DFT results

Calculations on a free-standing (100) film of 8 cation layers cut from tetragonal (P42/nmc) Hf0.5Zr0.5O2 (indexed on a 3.6 × 3.6 × 5.2 Å cell, Hf and Zr in alternate planes, with 1 × (O replaced by NH) on each face per 37 Å² cell) with r2SCAN+rVV10 (remark: not checked against measurements; the film left that phase as it relaxed, and what it became depends on the search) yield a mean bond length of NH bound to 3 cations (at the surface) of 2.26 Å, a mean Bader charge of NH bound to 3 cations (at the surface) of -1.20 e, a mean bond length of O bound to 3 cations (at the surface) of 2.13 Å and a mean Bader charge of O bound to 3 cations (at the surface) of -1.32 e.
Calculations on a substrate-free ZrO2 film 8 cation layers thick, cut parallel to the (110) plane of the monoclinic P21/c crystal (each face with 1 O exchanged for NH per 39 Å²) with r2SCAN+rVV10 (remark: not checked against measurements) yield a mean bond length of NH bound to 3 cations (at the surface) of 2.23 Å, a mean Bader charge of NH bound to 3 cations (at the surface) of -1.21 e, a mean bond length of O bound to 2 cations (at the surface) of 1.99 Å, a mean Bader charge of O bound to 2 cations (at the surface) of -1.25 e, a mean bond length of O bound to 3 cations (at the surface) of 2.11 Å and a mean Bader charge of O bound to 3 cations (at the surface) of -1.32 e.